compound	case	method	remark	result
vacant O site near the interface of SiO2 on 4H-SiC (0001) and (000-1)	3.1 Å into the amorphous SiO2 from interface 1, the Si face, (0001), of 4H-SiC against SiO2, total charge 0, reaction: Si-Si + a free H atom → Si• + H-Si, or a bridge of H	LC-ωPBE	one path at one site in one model; not checked against measurements	transition-state energy with respect to the separated neutral site and free H atom 1.50 eV; FS energy w.r.t. neutral site + H atom at infinite separation -0.85 eV
O vacancy near the interface of SiO2 on the polar faces of GaN	3.0 Å into the amorphous SiO2 from interface 1, the Ga face, (0001), of GaN against SiO2, total charge 0, reaction: among the atoms of Si-Si + a free H atom, a step that breaks Ga-O and forms Si-H	LC-ωPBE	one path at one site in one model; a more direct path may be much lower; a doubtful saddle; no saddle lies above both ends; not checked against measurements	transition-state energy with respect to the separated neutral site and free H atom -0.94 eV